Simulation summary

At the RPBE ΔSCF on r2SCAN+rVV10 geometries level, a surface Ti atom (bonded to 5 N, and to Cl of the adsorbate; 0.1 Å below the adsorbate-free surface's top heavy atom; one of 4 alike) beside intact adsorbed HfCl4 on bare (100) face of TiN (coverage 0.86 per nm²) (remark: its lab check passed, but had no case like this; its calibration, in a metal, may not carry over) shows a Ti 2p3/2 core-level binding energy relative to EF (calibrated against one experimental peak) of 454.78 eV.